{"formula": "clean α-Al2O3(0001) surface", "case": "reaction Al(acac)3* + 3 H* (on O) → Al vacancy holding 3 H + Al(acac)3(g) at a top Al atom (originally bonded to 3 O), 1.37 nm² cell", "xc": "rev-vdW-DF2//r2SCAN+rVV10", "remark": "not checked against measurements; a state may be metastable; crowded by its periodic images", "desorption energy of the etch product [eV]": 4.11}
{"formula": "a-HfO2 with 6.7 F/nm²", "case": "reaction Hf(OCH3)3* + F* → Hf vacancy + HfF(OCH3)3(g) at a top Hf atom (originally bonded to 5 F and 1 O), 1.19 nm² cell", "xc": "RPBE//r2SCAN+rVV10", "remark": "not checked against measurements; one patch of a glass that a learned potential made; the surface is metastable, as it has a lower form", "desorption energy of the etch product [eV]": 2.03}